DFT results

* clean monoclinic HfO2(-111) slab, N atom (bonded to H and 2 Si, and to Hf of the surface) of intact adsorbed SiMe3(NHSiMe3), adsorbed at a surface density of 0.76 × 10¹⁴ per cm²: r2SCAN+rVV10 (remark: at best metastable, as a reacted form is lower) r(N-H) 1.03 Å, shortest N–Si bond length 1.79 Å, longest N–Si bond 1.80 Å, interatomic distance of the N-Hf bond (adsorbate to substrate) 2.51 Å, height above the topmost non-hydrogen atom of the adsorbate-free surface 1.4 Å
* β-Si3N4(0001) (6.0 NH2/nm², 6.0 NH/nm²), surface N atom (bonded to H and Si, and to Ta of the adsorbate; donating an H bond to N; 0.1 Å above the adsorbate-free surface's top heavy atom) beside the adsorbed product of the step N-Ta(NMe2)4* + NH3 → N-Ta(NH2)(NMe2)3* + HNMe2 (earlier: Ta(NMe2)5 binds at N-H and loses NMe2 as HNMe2), adsorbed at a surface density of 0.67 × 10¹⁴ per cm²: r2SCAN+rVV10 (remark: the product may have lower forms) r(N-H) 1.03 Å, r(N-Si) 1.75 Å, interatomic distance of the N-Ta bond (substrate to adsorbate) 2.00 Å, hydrogen-bond distance from the donated H to the N acceptor 2.07 Å
* Ru(0001) (clean surface), N atom (bonded to 2 H and C, and to Ru of the surface) of intact adsorbed MeNH2, adsorbed at a surface density of 0.99 × 10¹⁴ per cm²: r2SCAN+rVV10 r(N-H) 1.02 Å, r(N-C) 1.48 Å, interatomic distance of the N-Ru bond (adsorbate to substrate) 2.20 Å, height above the topmost non-hydrogen atom of the adsorbate-free surface 2.3 Å
* pristine p(2×2)-reconstructed Si(100) with buckled dimers, N atom (in C3H10NSi; bonded to H and Si, and to Si of the surface) of reacted SiMe3(NHSiMe3) (split into C3H9Si (on Si) and C3H10NSi (on Si)), adsorbed at a surface density of 0.85 × 10¹⁴ per cm²: r2SCAN+rVV10 (remark: other products may be lower) r(N-H) 1.02 Å, r(N-Si) 1.75 Å, interatomic distance of the N-Si bond (adsorbate to substrate) 1.73 Å, height above the topmost non-hydrogen atom of the adsorbate-free surface 1.3 Å
* clean NiSi(010) surface (indexed in Pnma with b as the shortest axis), N atom (bonded to H and 2 C, and to Si of the surface) of intact adsorbed HNEtMe, adsorbed at a surface density of 0.89 × 10¹⁴ per cm²: r2SCAN+rVV10 (remark: the thin slab distorts; the surface is metastable, as it has a lower form) r(N-H) 1.03 Å, shortest N–C bond length 1.48 Å, longest N–C bond 1.50 Å, interatomic distance of the N-Si bond (adsorbate to substrate) 1.95 Å, height above the topmost non-hydrogen atom of the adsorbate-free surface 1.8 Å
* AlN(10-10), with one NH2 on each top Al and one H on each top N, surface N atom (bonded to H and Al, and to Hf of the adsorbate; accepting an H bond from N; level with the adsorbate-free surface's top heavy atom) beside the adsorbed product of the step N-H* + Hf(NEtMe)4 → N-Hf(NEtMe)3* + HNEtMe, coverage 1.08 per nm²: r2SCAN+rVV10 (remark: the product may have lower forms) r(N-H) 1.02 Å, r(N-Al) 1.82 Å, interatomic distance of the N-Hf bond (substrate to adsorbate) 2.09 Å, accepted H-bond length (H···acceptor, N donor) 2.21 Å
* amorphous Al2O3 bearing 7.2 OH groups per square nanometer, N atom (bonded to H, C and N; donating an H bond to O) of intact adsorbed 1,2,4-triazole, adsorbed at a surface density of 0.90 × 10¹⁴ per cm²: r2SCAN+rVV10 (remark: one small patch, and a learned potential made the glass; the surface is metastable, as it has a lower form) r(N-H) 1.04 Å, r(N-C) 1.34 Å, internuclear distance of the nitrogen-nitrogen bond 1.35 Å, hydrogen-bond distance from the donated H to the O acceptor 1.83 Å, height above the topmost non-hydrogen atom of the adsorbate-free surface 0.9 Å
* α-cristobalite SiO2(101) surface with 4.9 single silanol groups per nm², N atom (in NH2; bonded to 2 H, and to O of the surface; accepting an H bond from O, donating an H bond to O) of reacted NH (turned into NH2 (with H from the slab, on O)), adsorbed at a surface density of 0.61 × 10¹⁴ per cm²: r2SCAN+rVV10 (remark: other products may be lower) r(N-H) 1.02 Å, interatomic distance of the N-O bond (adsorbate to substrate) 1.44 Å, accepted H-bond length (H···acceptor, O donor) 1.76 Å, hydrogen-bond distance from the donated H to the O acceptor 2.04 Å, height above the topmost non-hydrogen atom of the adsorbate-free surface 0.4 Å